{"formula": "Sr-Mg-Al compound Sr2MgAl7", "sg": "#115", "xc": "r2SCAN meta-GGA", "minimum Al–Al interatomic distance [Å]": 2.61, "minimum Mg–Al interatomic distance [Å]": 2.75, "minimum Sr–Al interatomic distance [Å]": 3.40}